| compound | space group | system | method | remark | result |
|---|---|---|---|---|---|
| Mo | Im-3m | cleavage through a sheet of Nb on Mo sites in the (100) plane, 2.52 Nb per nm² or 1 per 4 primitive cells of the plane, neutral cell, cut between atomic planes 1.58 Å apart | PBEsol on rescaled r²SCAN geometries | not checked against measurements; may be of another magnetic state | rigid ΔW_sep per Nb atom (doped minus pure crystal) -0.21 eV; peak cohesive stress in unrelaxed cleavage, approximated by the stress at r2SCAN's peak-stress opening 41.6 GPa; peak traction change Δσ_max/σ_max,0 relative to the pure crystal (estimated at the r²SCAN peak opening) -1.5 % |
| O vacancy with added S near the amorphous HfO2/amorphous InGaZnO4 interface | - | in the amorphous HfO2, 5.7 Å away from interface 1 | DFT (r2SCAN) | one site in one model; a lower structure may be missing; the passivant doesn't stay bonded at the defect; includes a wider rearrangement of the stack; an unsure charge correction; not checked against measurements | reaction energy for defect passivation referenced to orthorhombic S8 (negative for exothermic), Fermi level at gap centre of amorphous InGaZnO4 -4.59 eV; passivation reaction energy ΔE (reactant H2S, product H2, negative if exothermic), EF at amorphous InGaZnO4 midgap -4.31 eV |
| aqueous Ti-O scission with F⁻ as the etching species (Ti(OH)F2-OTi(OH)3 cluster for TiO2) | - | explicit solvation by 3 further H2O, 1 mol dm⁻³ etchant, mechanism in which the metal first coordinates the new ligand | PBE0-D3(BJ)/SMD//B3LYP-D4 | this method missed its lab check; the metal has fewer neighbors than in many solids, so may react far more easily than its film; the metal may hold too few waters; ωB97M-V's barriers on metals are below measured ones; forms with a further bridge, which can be much lower, were left out | Gibbs free energy of activation ΔG‡ at 25 °C for the greatest climb from the reactants or any previously reached minimum 30.6 kJ mol⁻¹; base-10 logarithm of the per-bond Eyring rate in s⁻¹ at 25 °C and an etchant concentration of 1 mol L⁻¹ 7.4 |
| slab of Ge(110) whose top-layer atoms are each capped with one H | - | etch step (*Ge)(*GeH)2GeH + I(g) → (*Ge)(*GeH)2Ge• + HI(g) (I• taking H), periodic slab with a lateral area of 1.36 nm² | HSE06-D3(BJ)//r²SCAN+rVV10 with a ωB97M-V cluster correction | not checked against measurements; without the halogen atom's spin-orbit coupling | adsorption energy ΔE_ads of the unreacted species (more negative = more strongly bound) -0.42 eV; ΔE (separated reactants → separated products) -0.12 eV |
| bare Ni(111) substrate | - | ordered monolayer of the carboxylic acid C12H24O2 (R-COOH → RCOO* + ½ H2, R = undecyl), 4.81 molecules/nm², 1 per cell | rev-vdW-DF2 | not checked against measurements | SAM formation energy per molecule vs the unfunctionalized surface and gas-phase precursor (negative if exothermic) -1.72 eV; area-normalised energy of reaction between the uncoated substrate and the vapour (negative when exothermic) -8.3 eV/nm²; surface work function prior to functionalisation 5.36 eV |
| water-induced Si–Cl bond scission in the Si(SiH3)3–Cl cluster model of post-halogen-etch Si in aqueous media | - | in neat water with 6 additional explicit waters, direct route without adduct formation | ωB97M-V/C-PCM//B3LYP-D4 | this method missed its lab check; the change with temperature is unreliable | per-bond log10 TST rate (rate in s⁻¹) in water alone at T = 80 °C 5.4; per-bond log10 TST rate (rate in s⁻¹) in water alone at T = 160 °C 5.2 |
| am-Ta2O5 with a surface OH concentration of 4.7 per nm² | - | N atom (in C4H12N2Ti; bonded to 2 C and Ti; one of 2 alike) of the adsorbed product of the step O-H* + O-Ti(NMe2)3* → (O)2Ti(NMe2)2* + HNMe2 (earlier: Ti(NMe2)4 binds at O-H and loses NMe2 as HNMe2), surface coverage 0.79 nm⁻² | r²SCAN ΔSCF on r²SCAN+rVV10 geometries | its lab check passed, but had no case like this; one small patch, and a learned potential made the glass; the surface is metastable, as it has a lower form; the product may have lower forms | BE(N 1s) relative to E_vac of the surface prior to adsorption (single-line experimental calibration) 402.32 eV |
| amorphous SiO2 of ordinary density, built by bond switching | - | one HCl molecule, at one cell's lowest site, centred 3.1 Å from the nearest atom of the undisturbed glass, closest contact H to O 1.89 Å, at rest | r²SCAN+rVV10 | the glass is a bond-switching model | ω_harm of the guest (highest mode, fixed host) 2710 cm-1; harmonic vibrational frequency of the guest's 2nd highest mode with the glass atoms frozen 480 cm-1; 3rd highest harmonic frequency of the guest (host atoms fixed) 330 cm-1; 4th highest harmonic normal-mode frequency of the gas species with the glass network fixed 130 cm-1; 5th highest harmonic normal-mode frequency of the gas species with the glass network fixed 100 cm-1; 6th highest harmonic normal-mode frequency of the gas species with the glass network fixed 60 cm-1 |
| Au | Fm-3m | free-standing (111) nanofilm (thickness 0.71 nm), thickness: 3 atomic layers, top-side adsorbate: ordered O at 6.8 atoms/nm², temperature: 300 K, transport direction: [1-21] | DFT (r2SCAN) | not checked against measurements; partly reconstructed from the ideal cut; the adsorbed layer is unstable against desorbing as molecules | ballistic conductance per unit width 4.95 G₀/nm; specific ballistic conductance Gb/A 0.536 ×10¹⁵ S/m²; (G_bal/A)/(G_bal/A)_bulk 0.620; σ/σ_bulk (same constant τ) 0.478; ballistic conductance relative to the clean film along the same crystal direction 0.597 |
| AlSb | F-43m | Br on Sb's site | r²SCAN+rVV10 with HSE06 band edges | - | ZPL of the conduction-band-to-defect transition (initial charge state +1) 0.90 eV; dFC (electron capture, initial charge state +1) 0.52 eV; average phonon energy for electron capture in charge state +1 8 meV; HR factor S, lower limit (e⁻ capture, charge state +1) 62.3; classical NMP barrier (e⁻ capture, initial charge state +1) 0.07 eV |
| monoclinic HfO2 | - | defect pair of Si at the Hf position and W at the Hf position, charge -1, spin 1/2, about C1 symmetry, nucleus: O with 1 Si at 1.68 Å and 2 Hf at 2.10 to 2.18 Å, 3.75 Å from the atom with the most spin | hybrid DFT (HSE06) | may be spin-contaminated | smallest-magnitude principal value of the ¹⁷O hyperfine tensor 35.9 MHz; ¹⁷O principal hyperfine coupling constant (middle by magnitude) 36.8 MHz; principal component of A(¹⁷O) with the largest absolute value 63.1 MHz; core spin-polarisation contribution to A_iso(¹⁷O) -6.16 MHz |
| reaction Ir(MeCp)(cod)* → Ir(cod)* + (MeCp)* on Ir(111) precovered with 7.4 O per nm² | - | 1.61 nm² cell, cod: 1,5-cyclooctadiene | r²SCAN+rVV10//rev-vdW-DF2 | the same calculation in rev-vdW-DF2 missed its lab check on clean surfaces' barriers; DFT didn't follow the whole path; it binds differently on the clean surface; the clean surface's value is doubtful | transition-state destabilization relative to the clean surface, both energies referenced to the gas (positive = less stable) 0.71 eV |
| a Si vacancy near the interface of HfO2 on Si(001) | - | 3.0 Å into the Si from interface 2, the lower (001) face of Si against HfO2, at a site bonded to 4 Si, Fermi level at the VBM of Si, against Si | DFT (r2SCAN) | one site in one model; not checked against measurements | ΔEf, charge state -1 4.14 eV; ΔEf, charge state -2 5.17 eV |
| β-Ga2O3 | C2/m | Sr at the Ga position, octahedral Ga position, defect charge -1, N_defect = 1 x 10^20 cm^-3, carrier scattering of phonons omitted | r²SCAN + T-matrix and Boltzmann transport | this method missed its lab check on dopants that give free carriers; the defect's scattering is probably a little low; the longest shear waves are probably too slow | average rate of phonon scattering by defects at 1 THz 0.77 ns⁻¹ |
| zinc oxide ZnO | - | defect pair of Ag at the Zn position and a Li interstitial, Cs geometry, charge q = +1 | HSE06 at r²SCAN's lattice | - | average distance between the defect Li atom and 2 neighboring O atoms 1.835 Å |
| a C dangling bond (backed by three Si, a C adatom over a second-layer C) near the interface of SiO2 on the polar faces of 4H-SiC (model 2) | - | 0.5 Å into the amorphous SiO2 from interface 1, the Si face, (0001), of 4H-SiC against SiO2, total charge 0, reaction: C• + H2 → C-H + H | LC-ωPBE | one path at one site in one model; the released atom ends up bonded, not free; the same calculation in HSE06 missed its lab check | IS energy referenced to the separated reactants, neutral dangling bond and gas-phase H2 0.50 eV; apparent activation energy relative to the separated neutral dangling bond and gas-phase H2 0.84 eV; final-state energy relative to the isolated neutral dangling bond and gas-phase H2 -2.48 eV |
| amorphous In-Zn oxide (In:Zn = 5:1) | - | O atom (neighbours In at 2.07 Å (which has 6 O), In at 2.07 Å (5 O), In at 2.11 Å (6 O)), defect-free, quenched sample 1, 1 eV broadening, energy scale calibrated to ZnO's measured peak | r²SCAN with a full core hole | such values missed their lab check; a learned potential made the glass | photon energy at which the O K-edge absorption cross section first reaches 0.25 Mb 531.01 eV; O K-edge XAS intensity-weighted average energy (IWAE, 528–548 eV) 538.50 eV; O K-edge XAS peak position (1st of 3 peaks) 532.6 eV; O K-edge XAS peak position (peak 2 of 3) 538.5 eV; O K-edge absorption peak energy (3rd of 3 peaks) 542.8 eV |
| transition state for the oxidative addition reaction RhCl(CO) + HF → RhHClF(CO) in the gas phase | - | triplet channel | ωB97X-D3(BJ) | - | bond-breaking F···H distance 1.52 Å; MBO(F–H) for the breaking bond 0.20; Rh-F distance (forming bond) 2.04 Å; BO_Mayer(Rh–F) of the forming bond 0.53; Rh-H distance (forming bond) 1.53 Å; BO_Mayer(Rh–H) of the forming bond 0.72 |
| short-circuited Cr(110)/Hf0.5Zr0.5O2(001)/Cr(110) capacitor with a polar Pca2_1 film | - | 8 cation planes thick, ordered alloy, bcc Cr strained to fit the film, abrupt single-domain model, polarization counted from cubic fluorite, polarized from bottom to top, with one O moved from the film's outermost layer into the electrode at the bottom interface, one per 79 Å², neutral cell | r²SCAN+rVV10 | not checked against measurements; the electrode is strained by up to 5.4% | vacancy–Zr NN distance in the optimized structure 2.48 Å; vacancy–O NN distance in the optimized structure 2.58 Å; vacancy–Hf NN distance in the optimized structure 1.94 Å; vacancy–Cr NN distance in the optimized structure 1.65 Å; distance from the moved O to the nearest O (after relaxation) 2.62 Å; distance from the moved O to the nearest Cr after relaxation 1.88 Å |
| gallium nitride GaN | P63mc | O_i at the core of the mixed threading dislocation with b = 1/3⟨11-23⟩, Burgers vector b = 1/3⟨11-23⟩, ξ ∥ [0001], glide plane (1-100), most stable core structure found, defect spacing of 10.4 Å along the dislocation line | HSE06 on r²SCAN geometries | not checked against measurements | stable q (core site, EF − EV = Eg/2) 1 e; equilibrium charge state q in the bulk for EF = E_VBM + Eg/2 0.00 e; ε(+1/-1) − E_VBM,bulk at the core 2.17 eV; ε(-1/-2) − E_VBM,bulk at the core 2.19 eV; +2/0 charge-state transition energy in the bulk crystal, away from the dislocation, referenced to the bulk valence band edge 1.50 eV; 0/-2 charge-state transition energy in the bulk crystal, away from the dislocation, referenced to the bulk valence band edge 2.81 eV |
| H2O on CH2CHCH2/Rh(211) at a precoverage of 2.8 CH2CHCH2/nm² | - | simulation cell of 1.07 nm² in the surface plane | rev-vdW-DF2 | this method missed its lab check on clean surfaces | binding energy to the surface (negative if bound) -0.45 eV; change in adsorption energy relative to the clean surface (positive = weaker binding) 0.20 eV |
| aluminum nitride AlN | - | Sr at the Al position, charge 0, spin 1/2, about Cs symmetry, nucleus: Al with 4 N at 1.85 to 1.90 Å, 1.9 Å from the atom with the most spin, mean of 2 alike | hybrid DFT (HSE06) | the sign means little, as η is near 1 | aluminum-27 nuclear quadrupole coupling eQV_zz/h 6.18 MHz; asymmetry parameter η 0.95 |
| otherwise clean InN(11-20) surface | - | reaction H2(g) + Cl* → H* + HCl(g) (exchange with a surface group; the molecule's H atom bonds to the surface group's Cl atom, and the rest of the molecule stays on the surface) at a surface In atom, neighbouring N atom carrying H, lateral cell area 1.40 nm² | r²SCAN+rVV10 | not checked against measurements | E_ads of the unreacted molecule (negative = bound) -0.14 eV; ΔE_rxn from the separated reactants to the separated products 1.29 eV |
| alpha-Al2O3 | R-3c | C at the O position, net magnetization 2 μB (q = 0), 1 μB (q = -1) | DFT (r2SCAN) | such values missed their lab check | spectral width of the emission at T = 0 K (e⁻ capture, initial q = 0) 0.77 eV; PL band width W(0 K) for hole capture by the -1 state 0.73 eV |